Computed values

When the (112̄0) face of CuGePS (R3m) (film thickness 7.5 Å) is calculated with r2SCAN+rVV10+SOC, the EA is 4.75 eV. When the (110) face of GeSn₄Te₅ (I4) (film thickness 13.9 Å) is calculated with DFT (LDA), the EA is 3.91 eV. We ran PBEsol+D3 on the (112̄0) face of BrCsO₃ (R3m) (film thickness 16.1 Å) and found that its EA is 1.71 eV. When the (110) surface of ZnGeN2 (I-42d) (9.6 Å film) is calculated with DFT-r2SCAN, the EA is 4.30 eV. When a (010) thin film of CaO₃ (roughly 9 angstroms thick) is calculated with DFT-r2SCAN, the EA is 2.32 eV. When an ultrathin sheet of AsGaSiTe (P3m1) (number of layers: 2) is calculated with rev-vdW-DF2 (remark: doubtful), the EA is 4.73 eV. We ran DFT-HSE06 on the (001) face of O₂RbSb (C2/c) (film thickness 7.0 Å) and found that its EA is 1.52 eV. When the (100) face of CuInTe₂ (Pmn2₁) (film thickness 11.0 Å) is calculated with DFT (LDA), the EA is 4.33 eV. When the (100) face of AsF₅ORb₂ (I4mm) (film thickness 8.9 Å) is calculated with N12, the EA is 2.67 eV. When an ultrathin sheet of BiBr₄Te₂ (P1̄) (1L nanosheet) is calculated with HSE06+D3, the EA is 5.60 eV. When the (101) face of scheelite-type GeHfO₄ (film thickness 4.4 Å) is calculated with DFT-HSE06, the EA is 2.90 eV. When neutral V(Se) (site 1 of 5) in a sheet of S₅Se₅Sn₄Ti (supercell of 30 atoms) is calculated with HISS, the EA is 5.05 eV. When the (001) face of AuBiTe (P2₁3) (film thickness 3.4 Å) is calculated with DFT-r2SCAN, the EA is 4.36 eV. When neutral V(F) (site 2 of 6) in a sheet of As₂F₁₂Mn (supercell of 45 atoms) is calculated with HISS (remark: doubtful), the EA is 8.36 eV. When the (001) face of BiCuO₃ (P2₁/c) (film thickness 16.7 Å) is calculated with vdW-DF3-opt1, the EA is 5.07 eV. When the (010) face of AlGaTe₃ (Cc) (film thickness 18.9 Å) is calculated with LAK, the EA is 4.06 eV. When an ultrathin sheet of At₂Pb (R3̄m) (number of layers: 3) is calculated with rev-vdW-DF2, the EA is 4.18 eV. We ran HISS on the (100) face of AgS₂Sb (Pnma) (film thickness 15.4 Å) and found that its EA is 4.58 eV. When the (010) face of KRbSe₅ (Cm) (film thickness 21.0 Å) is calculated with DFT-PBEsol, the EA is 3.77 eV. We ran HISS on the (112̄0) face of CsP₂RbZn₂ (P3̄m1) (film thickness 6.1 Å) and found that its EA is 2.07 eV. When the (110) surface of SrPdTe (I41md) (18.8 Å film) is calculated with optB88-vdW, the EA is 3.46 eV. We ran DFT-HSE06 on the (100) face of Cd₄HgTe₅ (I4̄m2) (film thickness 4.6 Å) and found that its EA is 3.41 eV. We ran DFT-PBEsol on the (100) face of AuBr₇Cs₂ (I4/mmm) (film thickness 4.0 Å) and found that its EA is 5.08 eV. We ran DFT-r2SCAN on the (010) face of CuPS (Pnma) (film thickness 3.5 Å) and found that its EA is 4.01 eV. When the (100) face of BaNb₂O₈Sn (C2/m) (film thickness 9.0 Å) is calculated with DFT (LDA), the EA is 4.45 eV. We ran WC on the (112̄0) face of AsB₃P₂ (P3m1) (film thickness 9.8 Å) and found that its EA is 4.82 eV. When the (010) face of HfO₆PbSr₂ (P2₁/c) (film thickness 5.9 Å) is calculated with HISS, the EA is 2.58 eV. When an ultrathin sheet of In₂S₂Se (R3̄m) (1L nanosheet) is calculated with HSEsol, the EA is 5.74 eV. When an ultrathin sheet of INbO₂ (Pnma) (number of layers: 2) is calculated with HSE06+D3(BJ), the EA is 4.54 eV. We ran r2SCAN-L on the (112̄0) face of Cd₂CsNaSb₂ (P3̄m1) (film thickness 9.7 Å) and found that its EA is 2.71 eV. We ran DFT-PBEsol on the (100) surface of KAgSe (P4/nmm) (4.4 Å film) and found that its EA is 2.04 eV. When the (100) face of CsGaP (Immm) (film thickness 7.7 Å) is calculated with DFT-HSE06, the EA is 2.62 eV.